Computed values

Crystal, Case, Functional, Remark, Indium-115 quadrupolar coupling C_Q [MHz], Asymmetry ηQ of the quadrupole coupling tensor
a-InGaZnO4 obtained at a quenching rate of 3 K ps⁻¹, "In atom (bonded to 5 O; to 6 O without the defect; 2.48 Å from the defect) at interstitial H (charge -1; as a hydroxyl; nearest metals Zn at 2.3 Å, Ga at 2.3 Å, In at 2.5 Å, Ga at 2.8 Å and In at 2.8 Å)", r2SCAN, "such values missed their lab check, which had only other elements; a learned potential made the glass; it may ionize in a larger cell; metals trap two of the electrons, and in HSE06 such forms are almost never as stable as charge +1", -139, 0.37